compound & case & method & remark & result \\
\hline
CH$_2$NH* dissociation to CHNH* + H* at the (10$\bar{1}$1) surface of ruthenium & - & RPBE//rev-vdW-DF2 & not checked against measurements & ΔE$_r$ (each adsorbed species calculated separately) -0.49 eV \\
CH$_3$N(CH)CH$_2$CN(CH$_3$)CH$_3$* dissociation to CH$_3$N(CH)CH$_2$CN(CH$_2$)CH$_3$* + H* at the (0001) surface of cobalt & - & RPBE//rev-vdW-DF2 & not checked against measurements & ΔE$_r$ (each adsorbed species calculated separately) 0.20 eV \\
amorphous HfO2 with 6.7 OH per nm² & reaction O-H* + Si(nPr)(OMe)3 → O-Si(nPr)(OMe)2* + MeOH (Si(nPr)(OMe)3 = trimethoxy(propyl)silane), 1.19 nm² cell & r²SCAN+rVV10 & not checked against measurements; one patch of a glass that a learned potential made; other bonds change too & E(adsorbed products) − E(separated reactants) -1.68 eV; ΔE$_{rxn}$ (separated reactants → separated products) -0.80 eV; desorption energy of the gaseous by-product 0.88 eV \\
(110)-oriented Mo surface carrying 50% of a monolayer of O in threefold hollows with 2×1 ordering & reaction WF6 → WF5* + F* (dissociative adsorption), 1.12 nm² simulation cell & r²SCAN+rVV10 & not checked against measurements; other bonds change too & reaction energy with the separated reactants as the zero of energy, to the product -1.77 eV \\
amorphous SiO2 with 4.1 OH per nm² & reaction O-H* + (O)2Si(SiCl3)Cl* → (O)3Si(SiCl3)* + HCl (later ligand exchange; following O-H* + Si2Cl6 → O-Si(SiCl3)Cl2* + HCl and then O-H* + O-Si(SiCl3)Cl2* → (O)2Si(SiCl3)Cl* + HCl; the grafted Si is bonded to two O of the surface; SiCl3 = trichlorosilyl), 1.45 nm² cell & ωB97M-V//r²SCAN+rVV10 with a CCSD(T) cluster correction & not checked against measurements; may be largely strain; one patch of a glass that a learned potential made & reaction energy to the separated products 2.00 eV; reaction energy ΔE before by-product desorption, products adsorbed 1.78 eV; desorption energy of the gaseous product 0.22 eV \\
CH$_3$O* dissociation to HCHO* + H* at the (111) surface of iridium & - & r²SCAN+rVV10//rev-vdW-DF2 & not checked against measurements & ΔE$_r$ (each adsorbed species calculated separately) -0.44 eV \\
W (110), bare & reaction SiMe2(C2H4CF3)(NMe2) → SiMe2(C2H4CF3)* + NMe2* (SiMe2(C2H4CF3)(NMe2) = (dimethylamino)dimethyl(3,3,3-trifluoropropyl)silane), 1.13 nm² periodic slab model & RPBE//r²SCAN+rVV10 & not checked against measurements & ΔE, separated reactants → adsorbed products, annealed surface -0.15 eV \\
the reaction CH3CCHC(CH3)O* → CH3CCHC(CH2)O* + H* on Co/Si-terminated CoSi(100) & - & rev-vdW-DF2 & not checked against measurements & ΔE$_r$ (each adsorbed species calculated separately) 0.21 eV \\
Au(111) with 3.4 Br/nm² on the terrace & etch step *AuBr + *Br → AuBr2(g) (the Au is an adatom, and takes Br from the terrace), in-plane supercell area: 1.16 nm2 & RPBE//r²SCAN+rVV10 & not checked against measurements & E$_{rxn}$ to the adsorbed product state -0.63 eV \\
*CH$_3$CHCH → *CH$_2$CHCH + *H on TaSi$_2$(10$\bar{1}$2) (Si-terminated) & - & optB88-vdW//rev-vdW-DF2 & not checked against measurements & ΔE$_r$ (each adsorbed species calculated separately) 0.12 eV \\
the reaction Ti(C2H5)I3* → TiI3* + C2H5* on Al-terminated Al3Ti(110) & - & RPBE//rev-vdW-DF2 & this method puts whole depositions too far uphill & ΔE$_r$ (each adsorbed species calculated separately) -0.23 eV \\
cleavage of hydrogen from surface-bound SiHF, with SiF and H both staying adsorbed, on C54-TiSi$_2$(111) terminated by silicon & - & rev-vdW-DF2 & not checked against measurements & ΔE$_r$ (each adsorbed species calculated separately) 0.11 eV \\
Si(100)-(2×1), with one H on each dimer atom & reaction EtOH → OEt* + H* (by O-H scission, opening one of the surface's Si-Si bonds; EtOH = ethanol), 1.18 nm² cell & r²SCAN+rVV10 & not checked against measurements & E(adsorbed products) − E(separated reactants) -0.92 eV \\
MgF2(110) & ligand transfer F* + SiCl2(CH3)2 → Cl* + SiFCl(CH3)2, which hands Cl to a top Mg atom (originally bonded to 5 F), 1.58 nm² cell & rev-vdW-DF2//r²SCAN+rVV10 & not checked against measurements; the ligand ends on another atom & ΔE$_{rxn}$ (separated reactants → separated products) -0.01 eV; product desorption energy 0.67 eV \\
I elimination from cyclo[CH(SiI$_3$)CHCHCHCH]* to give cyclo[CH(SiI$_2$)CHCHCHCH]* + I* on the Si-terminated (011) face of RhSi in the MnP structure (b < a < c) & - & RPBE//rev-vdW-DF2 & not checked against measurements & ΔE$_r$ (each adsorbed species calculated separately) -1.48 eV \\
SiN(CH$_3$)$_2$* + H* → Si* + HN(CH$_3$)$_2$* on PtSi(011) (Si termination, cell with b < a < c) & - & RPBE//rev-vdW-DF2 & not checked against measurements & ΔE$_r$ (each adsorbed species calculated separately) 0.16 eV \\
the reaction cyclo[C(CH2CH3)(Si)CHCHCHCH]* → (EtCp)* + Si* on Si-terminated NiSi2(111) & - & rev-vdW-DF2 & not checked against measurements & ΔE$_r$ (each adsorbed species calculated separately) -0.29 eV \\
Si$_2$H$_6$* + Cl* → SiH$_3$SiH$_2$* + HCl* on Rh(111) predosed to 4.0 Cl per nm² & periodic surface cell of 1.01 square nanometres & RPBE//rev-vdW-DF2 & not checked against measurements; it may split as it lands; an adsorbed state may be short-lived; a bond is so stretched that an adsorbate may be little more than its pieces & ΔE$_r$ (each adsorbed species calculated separately) -1.75 eV \\
reaction PH* → H* + P* on Mo/N-terminated β-Mo2N(001) & - & rev-vdW-DF2 & not checked against measurements; the program warned about an electronic state & ΔE$_r$ (each adsorbed species calculated separately) -0.55 eV \\
the reaction cyclo[CH(SiI2)CHCHCHCH]* → cyclo[CH(SiI)CHCHCHCH]* + I* on Ni/Si-terminated NiSi(111) & - & RPBE//rev-vdW-DF2 & not checked against measurements & ΔE$_r$ (each adsorbed species calculated separately) -0.44 eV \\
bare NiAl(110) & reaction Hf(NMe2)4 → C8H23HfN4* + H* (by C-H scission; Hf(NMe2)4 = tetrakis(dimethylamido)hafnium), 0.92 nm² cell & rev-vdW-DF2//r²SCAN+rVV10 & not checked against measurements & ΔE, separated reactants → adsorbed products, annealed surface -1.78 eV \\
Si$_{0.5}$Ge$_{0.5}$(100)-(2×1), with one Cl on each dimer atom & etch step (*Si)SiCl3 + *Ge-Cl → *Si-*Ge + SiCl4(g), where the two that stay were already bonded before the step (SiCl4 leaving, with a neighbour's Cl; once the site has reacted with 2 HCl), in-plane supercell area: 1.22 nm2 & r²SCAN+rVV10 & not checked against measurements; includes the strain of a crowded layer; one random arrangement of the alloy & E$_{rxn}$ to the adsorbed product state 0.31 eV \\
Al-terminated Al$_3$Ta(110): AlH$_2$(N(CH$_3$)$_2$)* -> AlH(N(CH$_3$)$_2$)* + H* & - & rev-vdW-DF2 & this method puts whole depositions too far uphill & ΔE$_r$ (each adsorbed species calculated separately) 0.67 eV \\
dissociation step *CCC → *C2 + *C on the (110) facet of CoAl terminated by both Al and Co & - & r²SCAN+rVV10//rev-vdW-DF2 & not checked against measurements; the energy of spin polarization is rev-vdW-DF2's; the program warned about an electronic state; the slab's lower magnetic state isn't used & ΔE$_r$ (each adsorbed species calculated separately) 0.11 eV \\
SiF$_2$CH$_3$* → SiFCH$_3$* + F* on the Si-terminated (10$\bar{1}$1) surface of hexagonal MoSi$_2$ & - & optB88-vdW//rev-vdW-DF2 & not checked against measurements & ΔE$_r$ (each adsorbed species calculated separately) -0.17 eV \\
bond scission in CH$_3$C* to give CH$_3$* and a carbon adatom on the Si-terminated IrSi(011) facet (axes ordered b < a < c) & - & RPBE//rev-vdW-DF2 & not checked against measurements & ΔE$_r$ (each adsorbed species calculated separately) 0.50 eV \\
amorphous SiOCN containing 11 atomic percent hydrogen (modeled as Si$_{40}$O$_{40}$N$_{18}$C$_{10}$H$_{14}$) & reaction Si-C + NH3 → Si-NH2 + H-C of one molecule with one Si-C bond, at a representative 1.86 Å Si–C bond, attacked Si coordinated by 2 O, 1 N and 1 C, leaving C by 2 H and 2 Si at 109°, 110° and 112° to the bond & r²SCAN on r²SCAN+rVV10 geometries & the same calculation in r2SCAN+rVV10 missed its lab check on reaction energies; the glass is a bond-switching model & reaction energy relative to the gas-phase molecule and the pristine glass (negative = exothermic) 0.71 eV \\
elementary step Al(C$_2$H$_5$)$_3$Br* → Al(C$_2$H$_5$)$_2$Br* + C$_2$H$_5$* on Al$_3$Sc(111) with mixed Al/Sc termination & - & RPBE//rev-vdW-DF2 & this method puts whole depositions too far uphill & ΔE$_r$ (each adsorbed species calculated separately) -0.36 eV \\
amorphous Al$_2$O$_3$ with 7.2×10¹⁴ OH/cm² & reaction butanal → butanal* (bound by its C and its O), 1.11 nm² periodic slab model & optB88-vdW//r²SCAN+rVV10 & not checked against measurements; one patch of a glass that a learned potential made; the product is barely a minimum; the slab has a lower form & E(adsorbed products) − E(separated reactants) -0.63 eV \\
CCN* dissociation into CN* and C* on the Al-terminated RuAl(100) surface & - & optB88-vdW//rev-vdW-DF2 & not checked against measurements & ΔE$_r$ (each adsorbed species calculated separately) 0.73 eV \\
HN(CH$_3$)$_2$* dissociation to CH$_3$NHCH$_2$* + H* at the (111) surface of copper & - & rev-vdW-DF2 & not checked against measurements & ΔE$_r$ (each adsorbed species calculated separately) 0.84 eV \\